| Crystal | Symmetry | System | Functional | Remark | Result |
|---|---|---|---|---|---|
| ScY$_{3}$S$_{4}$ | Pm$\bar{3}$m, no. 221 | - | DFT-LDA | - | electronic density of states near the Fermi level (within about 0.4 eV) 0.499 states/eV per atom |
| Ga5P2As2Sb | R3m | +0.5% biaxial strain in the (10-10) plane | DFT (PBEsol) | - | lowest Γ-point phonon frequency excluding acoustic modes (imaginary reported as negative) 38.04 cm^-1 |
| AuRbSeS | Pmc2$_{1}$, no. 26 | - | r2SCAN meta-GGA | doubtful | hole effective mass (harmonic mean over directions) 4.135 m0 |
| Ti$_{2}$Se | P6$_{3}$/mmc, no. 194 | - | DFT (PBEsol) | - | formation enthalpy -0.78 eV/atom |
| CoNiTa$_{4}$ | I422, no. 97 | +0.5% uniaxial strain along [001] | EAM (force field) | - | volume 15.6 Å³ per atom |
| GaAl6P4As3 | R3m | +1% biaxial strain in the (11-20) plane | TASK | - | calculated bandgap energy 2.19 eV |
| HfPb$_{2}$OS$_{3}$ | Immm, no. 71 | - | LAK | - | effective mass of electrons 0.27 m0 |
| PbSr$_{2}$S$_{4}$ | P2$_{1}$/m, no. 11 | - | DD-PBE0 | - | calculated direct gap E$_{g}$,dir 2.379 eV |
| AgYSeS | P3m1, no. 156 | 2 + 2 superlattice | DFT (PBEsol) | - | relative permittivity ε$_{r}$ (electronic contribution, averaged over directions) 8.091; static refractive index n(0) averaged over directions 2.844; optical birefringence (extraordinary minus ordinary) -0.066 |
| Sn$_{2}$In$_{7}$ | P$\bar{3}$1m, no. 162 | -0.8% biaxial strain in the (11-20) plane | WC | doubtful | electronic density of states near the Fermi level (within about 0.2 eV) 0.460 states/eV per atom |
| Ni$_{5}$Zr | Cmmm, no. 65 | - | EAM (force field) | without LO-TO splitting | highest phonon wavenumber at q = 0 (without LO–TO splitting) 315 cm^-1 |
| SrLaS2F | P4/nmm | - | vdW-DF-cx | - | volume 23.6 Å³ per atom |
| Zn$_{5}$S$_{3}$Te$_{2}$ | C2, no. 5 | +1.5% uniaxial strain along [010] | DFT (PBEsol) | - | lowest Γ-point phonon frequency excluding acoustic modes (imaginary reported as negative) 72.63 cm^-1 |
| MoIr3 | P63/mmc | - | r2SCAN meta-GGA | - | formation enthalpy -0.35 eV/atom |
| SiCl3 | R-3 | at 6 GPa | DFT-LDA | - | volume 20.1 Å³ per atom |
| GaCe$_{3}$N | Pm$\bar{3}$m, no. 221 | - | r2SCAN meta-GGA | - | magnetization M 0.56 μB/atom |